Q: What does DFT (PBEsol) give for $\mathrm{B_{Si}}$ (site 1 of 4) in SiO$_{2}$ [P1, no. 1] (1 in every 8 substituted)?
A: The net μ$_{spin}$ per cell is 1 Bohr magnetons and the largest on-site spin moment is 0.301 Bohr magnetons.

Q: What does r2SCAN meta-GGA give for a neutral Zn-on-Sn antisite in Cu2ZnSnS4 [I-4] (32-atom cell) (remark: doubtful: the moment doesn't fit the electron count, so bands are partly filled on this k-mesh)?
A: The net μ$_{spin}$ per cell is 0.666 Bohr magnetons and the largest on-site spin moment is 0.065 Bohr magnetons.

Q: What does DFT (PBEsol) give for $\mathrm{Ge_{Al}}$ in alpha-LiAlO$_{2}$ (biaxially strained by +1% in the (0001) plane ({111} in cubic notation), substituted fraction 1/13)?
A: The net μ$_{spin}$ per cell is 1 Bohr magnetons and the largest on-site spin moment is 0.341 Bohr magnetons.

Task: estimate the DFT (PBEsol) result for Ti substituting for Cr in CrFeO3 [R-3] (1 in 8).
Answer: net μ$_{spin}$ per cell 18 Bohr magnetons and largest on-site spin moment 3.683 Bohr magnetons

Task: estimate the DFT-LDA result for $\mathrm{Fe_{Ti}}$ (site 2 of 2) in hexagonal BaTiO$_{3}$ (1 in every 6 substituted).
Answer: net μ$_{spin}$ per cell 2.001 Bohr magnetons and largest on-site spin moment 1.716 Bohr magnetons

Q: What does PBEsol+D3(BJ) give for $\mathrm{Sb_{Si}}$ in NaGaSi$_{2}$O$_{6}$ [C2/c, no. 15] (Sb doping level: 25%)?
A: The net μ$_{spin}$ per cell is 0.944 Bohr magnetons and the largest on-site spin moment is 0.188 Bohr magnetons.

Q: What does rSCAN give for $\mathrm{Ge_{P}}$ in wurtzite GaP (1 in every 18 substituted) (remark: doubtful)?
A: The net μ$_{spin}$ per cell is 0.246 Bohr magnetons and the largest on-site spin moment is 0.021 Bohr magnetons.

Task: estimate the r2SCAN meta-GGA result for $\mathrm{Nb_{W}}$ (next to 6 O) in WOSe [P$\bar{6}$m2, no. 187] (Nb doping level: 25%) (remark: doubtful).
Answer: net μ$_{spin}$ per cell 0.466 Bohr magnetons and largest on-site spin moment 0.238 Bohr magnetons

Task: estimate the PBE+D3(BJ) result for $\mathrm{I_{S}}$ (next to 3 Mo) in W$_{3}$MoS$_{2}$Se$_{6}$ [P3m1, no. 156] (1 in every 6 substituted) (remark: doubtful).
Answer: net μ$_{spin}$ per cell 0.471 Bohr magnetons and largest on-site spin moment 0.098 Bohr magnetons

Task: estimate the DFT (PBEsol) result for neutral $\mathrm{v_{As}}$ (next to 2 Al and 2 In) in InAl$_{2}$As$_{2}$Sb [Imm2, no. 44] (30-site supercell) (remark: doubtful).
Answer: net μ$_{spin}$ per cell 0.204 Bohr magnetons and largest on-site spin moment 0.015 Bohr magnetons

Task: estimate the DFT-LDA result for $\mathrm{Ti_{In}}$ (site 3 of 3) in In$_{5}$AsSb$_{4}$ [I$\bar{4}$m2, no. 119] (Ti doping level: 10%) (remark: doubtful: the moment doesn't fit the electron count, so bands are partly filled on this k-mesh).
Answer: net μ$_{spin}$ per cell 0.556 Bohr magnetons and largest on-site spin moment 0.594 Bohr magnetons

Task: estimate the HSE06 hybrid DFT result for $\mathrm{B_{C}}$ in a sheet of C (B doping level: 3.12%).
Answer: net μ$_{spin}$ per cell 1 Bohr magnetons and largest on-site spin moment 0.065 Bohr magnetons

Q: What does DFT-LDA give for neutral $\mathrm{v_{I}}$ in LaOI [P4/nmm, no. 129] (24-site supercell)?
A: The net μ$_{spin}$ per cell is 0.982 Bohr magnetons and the largest on-site spin moment is 0.220 Bohr magnetons.

Task: estimate the DFT-LDA result for vanadium incorporated on the Mo sublattice (site 1 of 2) in W$_{2}$Mo$_{2}$S$_{3}$Se$_{5}$ [P3m1, no. 156] (1 in every 6 substituted) (remark: doubtful).
Answer: net μ$_{spin}$ per cell 0.172 Bohr magnetons and largest on-site spin moment 0.061 Bohr magnetons

Q: What does DFT (PBEsol) give for La substituting for Ca in CaFCl [P63/mmc] (1 in 8) (remark: doubtful: the moment doesn't fit the electron count, so bands are partly filled on this k-mesh)?
A: The net μ$_{spin}$ per cell is 0.773 Bohr magnetons and the largest on-site spin moment is 0.347 Bohr magnetons.

Task: estimate the DFT (PBEsol) result for $\mathrm{Ag_{Si}}$ (site 2 of 2) in GeSi$_{3}$O$_{8}$ [C2, no. 5] (1 in every 6 substituted).
Answer: net μ$_{spin}$ per cell 1 Bohr magnetons and largest on-site spin moment 0.105 Bohr magnetons

Task: estimate the DFT (PBE) result for neutral $\mathrm{v_{O}}$ (next to 2 Ta) in TaAsO$_{5}$ [P4/nmm, no. 129] (28-site supercell) (remark: doubtful: the moment doesn't fit the electron count, so bands are partly filled on this k-mesh).
Answer: net μ$_{spin}$ per cell 1.333 Bohr magnetons and largest on-site spin moment 0.508 Bohr magnetons

Task: estimate the vdW-DF-cx result for Cu substituting for Zn (site 5 of 5) in Mg2Zn5O7 [R3m] (1 in 15).
Answer: net μ$_{spin}$ per cell 1 Bohr magnetons and largest on-site spin moment 0.539 Bohr magnetons

Q: What does DFT (PBEsol) give for $\mathrm{Sb_{Ge}}$ in SnGe$_{2}$SiO$_{8}$ [C2, no. 5] (1 in every 4 substituted)?
A: The net μ$_{spin}$ per cell is 1 Bohr magnetons and the largest on-site spin moment is 0.217 Bohr magnetons.

Task: estimate the DFT (PBEsol) result for Sn substituting for Fe in B2 CoFe [Pm-3m] (1 in 16).
Answer: net μ$_{spin}$ per cell 67.31 Bohr magnetons and largest on-site spin moment 2.719 Bohr magnetons

Task: estimate the DFT (PBE) result for neutral $\mathrm{v_{N}}$ (site 5 of 16) in Si$_{9}$Ge$_{3}$N$_{16}$ [P1, no. 1] (28-site supercell).
Answer: net μ$_{spin}$ per cell 1 Bohr magnetons and largest on-site spin moment 0.097 Bohr magnetons

Task: estimate the DFT (PBE) result for $\mathrm{Cu_{Mn}}$ (site 2 of 2) in ZnMnS$_{2}$ [P3m1, no. 156] (Cu doping level: 25%).
Answer: net μ$_{spin}$ per cell 14.08 Bohr magnetons and largest on-site spin moment 4.016 Bohr magnetons

Task: estimate the HSE06 hybrid DFT result for $\mathrm{Sb_{Te}}$ (site 2 of 3) in Cd$_{4}$SeTe$_{3}$ [P3m1, no. 156] (Sb doping level: 16.7%) (remark: doubtful).
Answer: net μ$_{spin}$ per cell 0.000 Bohr magnetons and largest on-site spin moment 0.000 Bohr magnetons

Task: estimate the DFT (PBEsol) result for a neutral Al-on-As antisite (site 2 of 2) in Al4SbAs3 [P-42m] (under +1.5% of biaxial strain in the (001) plane, 64-atom cell) (remark: doubtful: the moment doesn't fit the electron count, so bands are partly filled on this k-mesh).
Answer: net μ$_{spin}$ per cell 1.754 Bohr magnetons and largest on-site spin moment 0.200 Bohr magnetons

Q: What does DFT (PBEsol) give for $\mathrm{N_{O}}$ (site 2 of 2) in MgSeO [R3, no. 146] (1 in every 8 substituted) (remark: doubtful: the moment doesn't fit the electron count, so bands are partly filled on this k-mesh)?
A: The net μ$_{spin}$ per cell is 0.880 Bohr magnetons and the largest on-site spin moment is 0.172 Bohr magnetons.

Task: estimate the PBE+D3(BJ) result for $\mathrm{Pb_{K}}$ in NaCl-type KI (1 in every 16 substituted).
Answer: net μ$_{spin}$ per cell 1 Bohr magnetons and largest on-site spin moment 0.916 Bohr magnetons

Task: estimate the r2SCAN meta-GGA result for neutral $\mathrm{Se_{Na}}$ in Na$_{2}$SeO$_{4}$ [Fddd, no. 70] (28-site supercell).
Answer: net μ$_{spin}$ per cell 0.999 Bohr magnetons and largest on-site spin moment 0.521 Bohr magnetons

Task: estimate the r2SCAN meta-GGA result for neutral $\mathrm{P_{i}}$ in Ga$_{4}$AsPSb$_{2}$ [Pm, no. 6] (32-site supercell).
Answer: net μ$_{spin}$ per cell 1 Bohr magnetons and largest on-site spin moment 0.192 Bohr magnetons

Task: estimate the r2SCAN+rVV10 result for neutral $\mathrm{v_{Y}}$ in pyrochlore Y$_{2}$Mn$_{2}$O$_{7}$ (44-site supercell).
Answer: net μ$_{spin}$ per cell 21 Bohr magnetons and largest on-site spin moment 2.569 Bohr magnetons

Q: What does DFT-LDA give for $\mathrm{Ge_{In}}$ (next to 1 Ga and 3 S) in In$_{3}$GaSe$_{2}$S$_{2}$ [P3m1, no. 156] (Ge doping level: 8.33%) (remark: doubtful: the moment doesn't fit the electron count, so bands are partly filled on this k-mesh)?
A: The net μ$_{spin}$ per cell is 0.661 Bohr magnetons and the largest on-site spin moment is 0.113 Bohr magnetons.

Task: estimate the DFT-LDA result for a neutral W vacancy (site 1 of 2) in WMoS3Se [P3m1] (36-atom cell).
Answer: net μ$_{spin}$ per cell 0.001 Bohr magnetons and largest on-site spin moment 0.000 Bohr magnetons

Q: What does PBEsol+D3(BJ) give for $\mathrm{P_{S}}$ (site 2 of 2) in Li$_{2}$In$_{2}$SeS$_{3}$ [C2, no. 5] (P doping level: 16.7%)?
A: The net μ$_{spin}$ per cell is 1 Bohr magnetons and the largest on-site spin moment is 0.276 Bohr magnetons.